Calculated properties

Calculations on monolayer α-In₂Se₃ (in a form that is polar, but stacked as AbBaC, on the polar form's lattice) with DFT (PBEsol) (remark: not checked against measurements) yield an energy relative to the polar phase of 9.14 meV per 5-atom cell.
With r2SCAN+rVV10, we obtain for α-In₂Se₃-like monolayer In₂S₃ (at +2% biaxial strain, in a form with sixfold metals and the middle anion moved towards a lower metal, on the polar form's lattice) (remark: not checked against measurements) an energy relative to the polar phase of 29.81 meV per 5-atom cell.
With DFT-LDA, we obtain for α-In₂Se₃-like monolayer Ga₂Se₃ (in a form with sixfold metals and the middle anion moved along a lattice vector, on the polar form's lattice) (remark: not checked against measurements; the gap closes away from the polar form, so it's sensitive to the k-mesh) an energy relative to the polar phase of 92.08 meV per 5-atom cell.
With r2SCAN+rVV10, we obtain for α-In₂Se₃-like monolayer Ga₂S₃ (at +2% biaxial strain, in a form with sixfold metals and the middle anion moved along a lattice vector, on the polar form's lattice) (remark: not checked against measurements) an energy relative to the polar phase of 52.59 meV per 5-atom cell.